Computed values

| formula | symmetry | measured | theory | formation energy [eV per atom] |
|---|---|---|---|---|
| claudetite I (As2O3) | - | formation enthalpy = -664 kJ/mol (monoclinic, 298.15 K) | r2SCAN+D4 | -1.25 |
| CaTiN2 | P21/c | - | PBE | -1.30 |
| CsCuCdS2 | Cmme | - | r2SCAN+rVV10 | -0.88 |
| Y2Hf3Os2Ir3 | P4/mmm | - | PBE | -0.76 |
| Ba3Tc3As2O12 | P31m | - | r2SCAN | -2.04 |
| BeHfF6 | Fm-3m | - | PBE0 | -3.63 |
| LaCoNiB2 | I-4m2 | - | r2SCAN | -0.43 |
| AgF2 | Cmce | AgF2 (Pbca): formation enthalpy = -354 kJ/mol (298.15 K) | r2SCAN | -1.32 |
| NaLiP2O6 | C2 | - | HSE06 | -2.31 |
| SrCrO2 | Amm2 | - | r2SCAN+U | -2.52 |
| RbTaF6 | P63mc | - | PBE | -3.25 |
| KAgF2 | P4/mmm | - | r2SCAN+rVV10 | -2.03 |
| BaCuAl4Ge2 | P4/mmm | - | r2SCAN | -0.39 |
| BaCd | Pm-3m | - | r2SCAN | -0.35 |
| alpha-Bi2O3 | P21/c | formation enthalpy = -574 kJ/mol (monoclinic, 298 K) | r2SCAN+U | -1.37 |
| Na2AgF4 | P21/c | - | r2SCAN | -2.25 |
| μ-Ta7Ni6 | - | - | r2SCAN | -0.27 |
| Sc3Ni2CdAl3 | P-6 | - | r2SCAN | -0.57 |
| Li8Mn2ON4 | I4/m | - | r2SCAN+rVV10 | -0.91 |
| Fe5Co7Si8 | P-1 | - | r2SCAN | -0.36 |
| AgFeF5 | C2/c | - | r2SCAN+U | -2.06 |
| LaB3O6 | P21 | - | PBE | -2.73 |
| Co3MnO6 | R3 | - | r2SCAN+U | -1.38 |
| MgGeTeO6 | P312 | - | PBE | -1.58 |